Simulation summary

Compound & Space group & System & Theory & Remark & Vacuum work function [eV] \\
\hline
cubic ZrPt$_{3}$(111) slab & - & 4.6 Å film & r2SCAN & - & 5.11 \\
NbW(001) slab & P4/nmm & 12.9 Å film & HSE06 & - & 3.94 \\
HfTiNbN$_{3}$(11$\bar{2}$0) slab & P3m1 & 7.7 Å film & r2SCAN & - & 3.22 \\
Sc$_{3}$Ru$_{2}$Co(010) slab & Cmmm & 13.3 Å film & BEEF-vdW & - & 4.33 \\
ZrPt$_{4}$Pd(010) slab & Cmcm & 11.9 Å film & LDA & - & 4.84 \\
trirutile Ta$_{2}$VO$_{6}$(100) slab & - & 9.5 Å film & PBEsol & not the ground state & 4.88 \\
YScSe$_{2}$(11$\bar{2}$0) slab & R3m & 9.6 Å film & r2SCAN & - & 3.15 \\
MnCu$_{3}$Al$_{6}$(11$\bar{2}$0) slab & P3m1 & 4.1 Å film & HSE06 & - & 4.39 \\
InAl5 & P4/mmm & (110) surface, 4.2 Å film & HSE06 & - & 4.33 \\
ScCuGe & P-62m & (10-10) surface, 11.1 Å film & r2SCAN & - & 3.09 \\
Nb$_{8}$Ni(110) slab & I4/mmm & 20.3 Å film & HSE06 & - & 4.69 \\
Ba$_{2}$IrPdIn$_{4}$(110) slab & Amm2 & 9.8 Å film & PBEsol & - & 3.30 \\
PdNiP & - & (100) film, about 14 Å thick (on the ordered crystal's own axes) & HSE06 & - & 5.17 \\
V3Mo & - & (100) film, about 9 Å thick ({100} on the underlying cubic axes), with Nb for the outermost V & HSE06 & - & 4.16 \\
NbRh5 & Cmmm & (100) surface, 7.7 Å film & v2-sregTM & - & 4.82 \\
MnFe$_{3}$Co$_{3}$(11$\bar{2}$0) slab & R3m & 6.1 Å film & PBEsol & doubtful & 4.30 \\
HfZrBi & Pnma & (100) surface, 11.2 Å film & r2SCAN+SOC & - & 3.18 \\
Ti$_{4}$Fe$_{5}$Ga(110) slab & P4/mmm & 8.2 Å film & r2SCAN+rVV10 & doubtful & 4.57 \\
Ca$_{2}$MgIn$_{6}$ & - & (10$\bar{1}$0) thin film, about 11 Å thick (on the ordered crystal's own axes), with Ga for the outermost In & LDA & - & 3.62 \\
BaMg2Sn2 & P4/nmm & (100) surface, 7.3 Å film & BEEF-vdW & - & 3.73 \\
TiZnBi & - & (001) film, about 14 Å thick ({001} on the underlying tetragonal axes), with As for the outermost Bi & HSE03+SOC & - & 3.84 \\
CoAuIn(11$\bar{2}$0) slab & P3m1 & 8.9 Å film & HSE06 & - & 4.44 \\
RuBiAs(010) slab & P2$_{1}$/c & 9.7 Å film & r2SCAN & - & 4.46 \\
ZrS & - & (100) film, about 9 Å thick & r2SCAN & - & 3.21 \\
CaFeNiSi2 & I-4m2 & (100) surface, 9.7 Å film & r2SCAN & doubtful & 3.97 \\
Rh$_{3}$In(100) slab & I4/mmm & 5.9 Å film & HISS & - & 4.86 \\
Hf$_{2}$MoZn$_{2}$(100) slab & Cmmm & 3.6 Å film & BEEF-vdW & - & 3.71 \\
LaIr & P63/mmc & (10-10) surface, 7.7 Å film & HSE06 & - & 2.02 \\
SrAgAl$_{2}$Si(010) slab & Imm2 & 6.6 Å film & vdW-DF-C09 & - & 3.37 \\
LaY$_{2}$In(100) slab & I$\bar{4}$m2 & 4.8 Å film & HSE06 & - & 2.66 \\
Ti$_{6}$CuTe$_{2}$ & - & (10$\bar{1}$0) thin film, about 12 Å thick (on the ordered crystal's own axes) & HSE06 & doubtful: the cells may be in different spin or electronic states, so their differences needn't come from the stated change & 3.73 \\
AuBi$_{2}$Sb(10$\bar{1}$0) slab & R$\bar{3}$m & 11.2 Å film & r2SCAN+SOC & - & 4.40 \\